Computed values

| Compound | Case | Theory | Remark | Result |
|---|---|---|---|---|
| the reaction IrO(cod)* → IrO* + cod* on Ir(111) | cod: 1,5-cyclooctadiene | rev-vdW-DF2 | this method missed its lab check | reaction barrier measured from the adsorbed reactant 1.92 eV |
| the aqueous cleavage of the Si-Si bond of SiF-Si across the dimer of a nine-atom cage cut from Si(100) and capped with H (a cluster model of silicon) by water | 3 further explicit waters, in pure water, direct path with no adduct | ωB97M-V/SMD//B3LYP-D4 | this method missed its lab check; a lower path may exist | ΔE‡_elec(gas) contribution to ΔG‡ (25 °C) 138.9 kJ mol⁻¹; continuum solvation contribution to the Gibbs energy of activation at 25 °C -106.1 kJ mol⁻¹; ZPE part of the Gibbs barrier (25 °C) 2.8 kJ mol⁻¹; thermal enthalpy term ΔH‡_therm of the Gibbs energy of activation at 25 °C -1.2 kJ mol⁻¹; −TΔS contribution to ΔG‡ at 25 °C 47.6 kJ mol⁻¹ |
| Co(CO)3(NO) adsorbed on bare Ru(0001) | coverage 0.99 per nm², intact | r2SCAN+rVV10 | partly dissociated, with a bond stretched by over 18% | length of the shortest adsorbate-to-surface Co-Ru bond 2.47 Å; length of the shortest adsorbate-to-surface C-Ru bond 2.04 Å; length of the shortest adsorbate-to-surface O-Ru bond 2.10 Å; length of the shortest adsorbate-to-surface N-Ru bond 2.03 Å; largest change in d(Co–N) from the free to the adsorbed molecule 0.320 Å; largest change in d(N–O) from the free to the adsorbed molecule 0.168 Å |
| amorphous In-Zn mixed oxide with a molar In-to-Zn ratio of 1:3 | O atom (neighbours Zn at 1.97 Å (which has 5 O), Zn at 2.00 Å (4 O), In at 2.13 Å (5 O), In at 2.16 Å (6 O); 2.56 Å from the defect) at interstitial H (charge -1; as H on metal; nearest metals In at 2.0 Å, In at 2.1 Å, Zn at 2.4 Å, Zn at 2.6 Å and Zn at 2.7 Å) | LAK on r2SCAN geometries | such values missed their lab check; a learned potential made the glass; usually not the lowest form at this charge | ¹⁷O quadrupole coupling C_Q (eQV_zz/h) -0.50 MHz; ηQ 0.65 |